Calculated properties

1. NaLi2MoO4 [P-42c]: PBEsol largest on-site spin moment 0.660 μ_B, median ħω of optical transitions 6.253 eV, total energy with respect to the I-42m-ordered phase 20.88 meV atom⁻¹
2. ZnMn2CrO6 [R3], -0.75% equibiaxial strain in (0001): PBEsol+DMFT largest persistent d-electron local moment in the paramagnet 3.770 μ_B, maximum equal-time d-shell moment 3.876 μ_B
3. Sr2LuBiO6 [C2/m], +1.6% (010) biaxial strain, out-of-plane dimension fixed: PET-OMat-S (machine-learned potential) strain energy 6.982 meV atom⁻¹, mean in-plane stress (negative in compression) 4.476 GPa
4. NiAs-type BaO [P6_3/mmc], -2% equibiaxial strain in (10-10): HLE16 conduction-band effective mass 0.69 mₑ [observed: unstrained BaO (phase not stated): electron mass = 0.59 m_e (600 K, Hall mobility)]